According to HSEsol, CsHg4As3 [P4/mmm] has a theoretical band gap of 0.0 eV.